Simulation summary

| compound | space group | system | measured | method | result |
|---|---|---|---|---|---|
| Zr3Co3CuSnBi2 | P3m1 | - | - | r2SCAN+rVV10 | mass density 9.74 g cm⁻³; cohesive energy 4.91 eV per atom |
| Mn2B2H | I41/amd, tetragonal | double counting: fixed, bands: r2scan, kelvin: 600 | - | r2SCAN+DMFT at 600 K with a fixed double counting, paramagnetic, with an assumed rate for phonons | DMFT resistivity at 600 K 104 μΩ cm |
| Ni12O13 (10-11) surface | R-3, rhombohedral | - | - | r2SCAN | surface energy γ 1.25 J/m² |
| KFeSiO4 | P21 | - | - | r2SCAN+U+rVV10, with HSE06's ε∞ | largest g33 over all crystal orientations 113.8 mV m/N; largest squared coupling factor of the longitudinal thickness mode 11.1 %; highest piezoelectric coupling k² for thickness-shear vibration 7.2 %; maximum energy harvesting figure of merit e31,f²/ε 7.4 GPa |
| ScGaO3 | R-3 | - | - | r2SCANh | computed Eg (direct) 5.98 eV; mass density 5.12 g cm⁻³; E_compound − E_competing phases 57 meV/atom |
| Hf3C2 | P-3m1 | (10-13) surface | - | r2SCAN+D4 | work function φ 3.45 eV |
| Li2NiOsIr4 | Pmm2, orthorhombic | - | - | r2SCAN | shear modulus G 102 GPa; tensile modulus 268 GPa |
| Cu2MnS2 | Cc | temperature: 300 | - | Boltzmann equation in PET-OMat, on a structure that the potential relaxed and DFT didn't | MLIP-BTE average phonon linewidth normalized by frequency at 300 K 4.64 % |
| Sc2Si2O7 | P21/c | - | Sc2Si2O7 (thortveitite, C2/m): density = 3.3 g/cm³ | r2SCAN | mass density 3.42 g cm⁻³; E_compound − E_competing phases -27 meV/atom; cohesive energy 6.83 eV per atom |
| NaBaH2F | Pnma, orthorhombic | - | - | HSE06 | computed Eg (direct) 4.14 eV |
| CaZr(BO3)2 | R-3 | - | - | r2SCAN | bulk modulus 123 GPa |
| CaRhAl4 | Pmma, orthorhombic | - | - | r2SCAN | net spin moment 0.00 μB per atom |